Simulation summary

r2SCAN+rVV10 run on C10H12Br4CuN2 (space group C2/c) finished: distance between the nearest nitrogen and hydrogen atoms = 1.03 Å, distance between the nearest hydrogen and carbon atoms = 1.08 Å, distance between the nearest copper and bromine atoms = 2.38 Å
r2SCAN+rVV10 run on InPoSi (space group R-3m) finished: Si–Si nearest-neighbor distance = 2.50 Å, distance between the nearest indium and silicon atoms = 2.58 Å, distance between the nearest indium and polonium atoms = 2.88 Å
r2SCAN+rVV10 run on Ag2InSe3 (space group Fdd2) finished: distance between the nearest silver and selenium atoms = 2.56 Å, distance between the nearest indium and selenium atoms = 2.58 Å
r2SCAN run on MgCdS2 (space group Pna21) finished: distance between the nearest magnesium and sulfur atoms = 2.45 Å, distance between the nearest cadmium and sulfur atoms = 2.55 Å
r2SCAN+rVV10 run on PuSr3Te4 (space group P4/mmm) finished: distance between the nearest plutonium and tellurium atoms = 3.25 Å, distance between the nearest strontium and tellurium atoms = 3.28 Å
r2SCAN run on MgMnPd6 (space group P4/mmm) finished: distance between the nearest manganese and palladium atoms = 2.75 Å, Pd–Pd nearest-neighbor distance = 2.75 Å, distance between the nearest magnesium and palladium atoms = 2.77 Å
r2SCAN run on tungsten diboride (space group R-3m) finished: B–B nearest-neighbor distance = 1.81 Å, distance between the nearest tungsten and boron atoms = 2.25 Å
r2SCAN run on Mg2Zn5 (space group Ibam) finished: Zn–Zn nearest-neighbor distance = 2.53 Å, distance between the nearest magnesium and zinc atoms = 2.78 Å